Computed values

Compound & Case & Theory & Remark & ΔE$_{max}$ of the proposed path vs. separately adsorbed reactants [eV] \\
\hline
WBr_ads + H_ads -> W_ads + HBr_ads on t-WSi$_2$(112) (Si-terminated) & - & optB88-vdW//rev-vdW-DF2 & the same calculation in rev-vdW-DF2 missed its lab check; no saddle was found on the path; the top lies below the separated reactants or products & 2.88 \\
the reaction Zn(C2H5)* + RhCl(CO)2* → Zn(C2H5)Cl* + Rh(CO)2* on Rh(111) & - & r2SCAN+rVV10//rev-vdW-DF2 & the same calculation in rev-vdW-DF2 missed its lab check; no saddle was found on the path; the slab's lower magnetic state isn't used; a reactant or product has no intact minimum & 0.13 \\
Al(CH$_3$)$_3$* + WF$_6$* → Al(CH$_3$)$_3$F* + WF$_5$* on W(110) & - & r2SCAN+rVV10//rev-vdW-DF2 & the same calculation in rev-vdW-DF2 missed its lab check; an adsorbed state has a lower form, perhaps behind a barrier; no saddle, as the path falls straight to the products; further bonds break past the saddle; the top lies below the separated reactants or products & -0.74 \\
reaction HBr* + O* → OH* + Br* on Mo/N-terminated β-Mo2N(001) & - & rev-vdW-DF2 & this method missed its lab check; no saddle, as the path falls straight to the products & 0.10 \\
the reaction MoO2Cl2* + BH2* → MoO2Cl* + BH2Cl* on Mo(110) & - & RPBE//rev-vdW-DF2 & no saddle was found on the path & 0.97 \\
reaction AlH₃* + RhCl₃* → AlH₃Cl* + RhCl₂* on the Al/Rh-terminated RhAl(110) surface & - & RPBE//rev-vdW-DF2 & no saddle, as the path falls straight to the products & 0.04 \\
H$_2$* + Cl* → HCl* + H* step on the Co/Si-terminated (100) facet of CoSi & - & rev-vdW-DF2 & this method missed its lab check; no saddle was found on the path & 1.14 \\
surface reaction CH$_3$C(C)OH(ads) + O(ads) → CH$_3$C(C)O(ads) + OH(ads) on Ru(0001) & - & optB88-vdW//rev-vdW-DF2 & the same calculation in rev-vdW-DF2 missed its lab check; no saddle was found on the path; the top lies below the separated reactants or products & 0.34 \\
step H$_2$O* + Cl* → HCl* + OH* on CoSi$_2$(111) with Si termination & - & r2SCAN+rVV10//rev-vdW-DF2 & the same calculation in rev-vdW-DF2 missed its lab check; a lower minimum lies just before the saddle; no saddle was found on the path; the top lies below the separated reactants or products & 0.36 \\
elementary step TiCl$_2$* + H* → TiCl* + HCl* on TiSi(210) with Si termination (b < c < a setting) & - & r2SCAN+rVV10//rev-vdW-DF2 & the same calculation in rev-vdW-DF2 missed its lab check; a stray imaginary mode, so a lower structure may lie near; no saddle was found on the path & 2.53 \\
step in which adsorbed ScCl$_3$ and adsorbed H react to give adsorbed ScCl$_2$ and adsorbed HCl on Al/Sc-terminated Al$_3$Sc(111) & - & r2SCAN+rVV10//rev-vdW-DF2 & the same calculation in rev-vdW-DF2 missed its lab check; no saddle, and the path may rise further & 2.59 \\
the reaction Me-amd* + HI* → HMe-amd* + I* on Cu(111) & HMe-amd: N,N'-dimethylacetamidine, Me-amd: N,N'-dimethylacetamidinate & rev-vdW-DF2 & this method missed its lab check; probably too high; no saddle, as the path falls straight to the products; the top lies below the separated reactants or products & -0.10 \\